{"compound": "ordered NbSe0.75S1.25", "space_group": "Cm", "system": "Cm ordering, 58% unlike pairs", "method": "r2SCAN+D3(BJ)", "E_f [eV/atom]": -1.14}
{"compound": "Ir2CoGe4", "space_group": "C2/m", "method": "GGA-PBEsol", "E_f [eV/atom]": -0.28}